DFT results

sandwich of non-crystalline Al2O3 between TaN(001) slabs (oxygen content raised by 4.8 atoms per nm²), Al atom (bonded to 5 O at 1.80 to 2.06 Å and 1 N at 1.99 Å; 2.1 Å into the amorphous Al2O3 from the electrode's outer plane) in a stack; r²SCAN ΔSCF (remark: atoms' shifts narrowly missed their lab check; one small model of the interface; the stack has a lower, rebuilt form; the oxide's binding energies are probably too high); Al 2p binding energy relative to the Fermi level, calibrated to one measured line 75.05 eV